a-Si₃N₄ with 4.3 NH₂/nm² and 4.3 NH/nm², reaction [C5H7O2]* + HfCp(NMe2)3 → NMe2* + [C5H7O2]Hf(C5H5)(NMe2)2 (HfCp(NMe2)3 = (cyclopentadienyl)tris(dimethylamido)hafnium) at a full inhibitor layer of acetylacetone (enol) (bound by Hacac + NH2* → C5H7O2* + NH3; 3.4 per nm²), less one molecule per cell,, 1.16 nm² cell by rev-vdW-DF2//r2SCAN+rVV10 (remark: not checked against measurements; from a constrained structure, not a true saddle; its edge-sharing tetrahedra may be unusually reactive; one patch of a glass that a learned potential made; the slab has a lower form) => TS energy relative to separated reactants 3.64 eV, activation barrier from the adsorbed state 4.42 eV
fcc Co, point defect V_Co, in the lowest form on its migration path by PBEsol (remark: the same calculation in RPBE missed its lab check) => trace of the relaxation volume tensor -3.4 Å^3
TaSi2 [P6222], Se on Si's site at the stacking fault on (0001), with a shift of 1/6[2-1-10] by PBEsol on r2SCAN geometries (remark: not checked against measurements) => segregation energy at the site closest to the fault plane (negative = bound) -0.257 eV, segregation energy at the lowest-energy site near the fault (negative = bound) -0.540 eV
Nb₂N [#162], molybdenum diffusion by exchange with a vacancy, on Nb's site, paired with a vacancy of Nb by r2SCAN (remark: not checked against measurements) => E_b(solute–vacancy), with E_b > 0 for attraction 0.19 eV
single gas-phase pair of neutral Ni and Xe atoms, lowest electronic state found, the interaction energy over the bare nuclei's repulsion by scalar-relativistic r2SCAN (remark: not checked against measurements) => ratio of the interatomic potential to the unscreened nuclear Coulomb repulsion at 2.2 Å 6.28e-05, ratio of the interatomic potential to the unscreened nuclear Coulomb repulsion at 2.4 Å 1.7e-05, ratio of the interatomic potential to the unscreened nuclear Coulomb repulsion at 2.6 Å 4.08e-07, ratio of the interatomic potential to the unscreened nuclear Coulomb repulsion at 2.8 Å -4.88e-06
clean Si0.5Ge0.5(001)-2×1, band of the rock of SiH3 bonded to Si (mixed with the motion of the slab's own bonds; 2 modes per cell) at the reacting site after the step SiH4(g) → SiH3* + H* (at the two atoms of one dimer (bare Si and bare Si)), 2.5 nm² cell by r2SCAN+rVV10 (remark: the product may have lower forms) => intensity-weighted ⟨ν̃_harm⟩ 517 1/cm, harmonic frequency with H replaced by D 409 1/cm
hcp Ru(0001) / hcp Ru(0001) interface with 7 H atoms per nm² inserted, listed from the bottom up, close-packed rows parallel by r2SCAN (remark: an idealized interface) => Bader charge per area on the H (positive = electron loss) -1.6 e/nm²
reaction Ta(HI)N* → TaN* + HI* on N-terminated ε-TaN(10-11) by r2SCAN+rVV10//rev-vdW-DF2 (remark: the same calculation in rev-vdW-DF2 missed its lab check; the saddle is mainly another motion than the bond's breaking; further bonds break past the saddle) => activation energy from the adsorbed reactant 0.52 eV